Calculated properties

Task: estimate the HSE06 with spin–orbit coupling result for the AlAs0.375Sb0.625/CdSe heterojunction, pseudomorphic on ZnTe(110).
Answer: hole barrier from the first layer into the second 1.05 eV, computed first layer's gap 1.47 eV and computed second layer's gap 1.38 eV

Q: What does a dielectric-dependent hybrid with spin–orbit coupling give for the BaSnO3/PbTiO3 heterojunction, pseudomorphic on PrScO3(001)?
A: The hole barrier from the first layer into the second is -1.65 eV, the computed first layer's gap is 3.55 eV and the computed second layer's gap is 2.30 eV.

Task: estimate the HSE06 with spin–orbit coupling result for GaAs/MgS0.8125Se0.1875 on GaAs(110).
Answer: hole barrier from the first layer into the second 2.33 eV, computed first layer's gap 1.30 eV and computed second layer's gap 4.12 eV

Task: estimate the a dielectric-dependent hybrid with spin–orbit coupling result for the β-Al0.25In0.25Ga1.5O3/β-Al1.25Ga0.75O3 heterojunction, pseudomorphic on β-Ga2O3(010) (remark: this method failed a lab check: barrier for holes).
Answer: hole barrier from the first layer into the second 0.0544 eV

Q: What does a dielectric-dependent hybrid with spin–orbit coupling give for the AgTaO3/NaTaO3 heterojunction, pseudomorphic on SrTiO3(001)?
A: The hole barrier from the first layer into the second is 0.914 eV, the computed first layer's gap is 3.28 eV and the computed second layer's gap is 4.45 eV.

Q: What does HSE06 with spin–orbit coupling give for GaP0.3125Sb0.6875/Si0.09375Ge0.78125Sn0.125 on In0.35Ga0.65As(110)?
A: The hole barrier from the first layer into the second is -0.0941 eV, the computed first layer's gap is 0.865 eV and the computed second layer's gap is 0.361 eV.

Q: What does a dielectric-dependent hybrid with spin–orbit coupling give for the KNbO3/PbSnO3 heterojunction, pseudomorphic on PbSnO3(001)?
A: The hole barrier from the first layer into the second is -0.321 eV, the computed first layer's gap is 2.75 eV and the computed second layer's gap is 3.00 eV.

Task: estimate the a dielectric-dependent hybrid with spin–orbit coupling result for β-Al0.5Ga1.5O3/β-Al1.5Ga0.5O3 on β-Al1.5Ga0.5O3(001) (remark: this method failed a lab check: barrier for holes).
Answer: hole barrier from the first layer into the second 0.252 eV

Q: What does a dielectric-dependent hybrid with spin–orbit coupling give for β-Al0.25Ga1.75O3/β-Al1.5Ga0.5O3 on β-AlGaO3(001) (remark: this method failed a lab check: barrier for holes)?
A: The hole barrier from the first layer into the second is 0.263 eV.

Task: estimate the HSE06 with spin–orbit coupling result for the GaN/In0.125Al0.875N heterojunction, pseudomorphic on In0.125Al0.875N(10−10) (remark: this method failed a lab check: barrier for holes).
Answer: hole barrier from the first layer into the second 0.546 eV

Task: estimate the HSE06 with spin–orbit coupling result for the In0.9375Al0.0625As0.3125P0.6875/ZnTe heterojunction, pseudomorphic on InAs0.5P0.5(110).
Answer: hole barrier from the first layer into the second -0.279 eV, computed first layer's gap 0.995 eV and computed second layer's gap 2.02 eV

Task: estimate the HSE06 with spin–orbit coupling result for the AlAs0.375Sb0.625/Hg0.3125Zn0.6875Se0.3125Te0.6875 heterojunction, pseudomorphic on ZnTe(110).
Answer: hole barrier from the first layer into the second 0.163 eV, computed first layer's gap 1.47 eV and computed second layer's gap 1.03 eV

Q: What does a dielectric-dependent hybrid with spin–orbit coupling give for the β-Al0.25In0.25Ga1.5O3/β-Al1.5In0.25Ga0.25O3 heterojunction, pseudomorphic on β-Al0.5Ga1.5O3(010) (remark: this method failed a lab check: barrier for holes)?
A: The hole barrier from the first layer into the second is 0.237 eV.

Q: What does HSE06 with spin–orbit coupling give for Al0.625Ga0.375N/AlN on Al0.5625Ga0.4375N(10−10) (remark: this method failed a lab check: barrier for holes)?
A: The hole barrier from the first layer into the second is 0.367 eV.

Q: What does a dielectric-dependent hybrid with spin–orbit coupling give for the PbTiO3/CaSnO3 heterojunction, pseudomorphic on NaNbO3(001)?
A: The hole barrier from the first layer into the second is 1.97 eV, the computed first layer's gap is 2.35 eV and the computed second layer's gap is 5.27 eV.

Q: What does HSE06 with spin–orbit coupling give for the In0.625Al0.1875Ga0.1875As/In0.3125Al0.6875As0.875P0.125 heterojunction, pseudomorphic on InP(001)?
A: The hole barrier from the first layer into the second is 0.226 eV and the computed first layer's gap is 0.856 eV.

Task: estimate the a dielectric-dependent hybrid with spin–orbit coupling result for the LaScO3/SrSnO3 heterojunction, pseudomorphic on PbHfO3(001).
Answer: hole barrier from the first layer into the second 0.548 eV, computed first layer's gap 6.09 eV and computed second layer's gap 4.01 eV

Task: estimate the a dielectric-dependent hybrid with spin–orbit coupling result for the PbZr0.5Ti0.5O3/SrSnO3 heterojunction, pseudomorphic on BaSnO3(001).
Answer: hole barrier from the first layer into the second 1.38 eV, computed first layer's gap 3.09 eV and computed second layer's gap 3.93 eV

Q: What does HSE06 with spin–orbit coupling give for the Al0.1875Ga0.8125N/In0.0625Al0.125Ga0.8125N heterojunction, pseudomorphic on Al0.1875Ga0.8125N(0001) (remark: this method failed a lab check: barrier for holes)?
A: The hole barrier from the first layer into the second is -0.140 eV.

Q: What does a dielectric-dependent hybrid with spin–orbit coupling give for the β-In0.25Ga1.75O3/β-Al0.25Ga1.75O3 heterojunction, pseudomorphic on β-Ga2O3(010) (remark: this method failed a lab check: barrier for holes)?
A: The hole barrier from the first layer into the second is -0.0647 eV.

Q: What does HSE06 with spin–orbit coupling give for the InAs0.3125P0.6875/Si0.125Ge0.75Sn0.125 heterojunction, pseudomorphic on In0.8125Ga0.1875P(110)?
A: The hole barrier from the first layer into the second is -0.723 eV, the computed first layer's gap is 1.06 eV and the computed second layer's gap is 0.389 eV.

Q: What does HSE06 with spin–orbit coupling give for the In0.3125Ga0.6875N/In0.0625Al0.9375N heterojunction, pseudomorphic on In0.0625Ga0.9375N(0001) (remark: this method failed a lab check: barrier for holes)?
A: The hole barrier from the first layer into the second is 0.829 eV.

Q: What does HSE06 with spin–orbit coupling give for In0.125Al0.3125Ga0.5625As/ZnSe0.875Te0.125 on Ge(110)?
A: The hole barrier from the first layer into the second is 0.617 eV, the computed first layer's gap is 1.58 eV and the computed second layer's gap is 2.08 eV.

Task: estimate the a dielectric-dependent hybrid with spin–orbit coupling result for the KNbO3/Ba0.5Pb0.5ZrO3 heterojunction, pseudomorphic on Sr0.5Pb0.5Hf0.5Sn0.5O3(001).
Answer: hole barrier from the first layer into the second -0.383 eV, computed first layer's gap 2.74 eV and computed second layer's gap 4.17 eV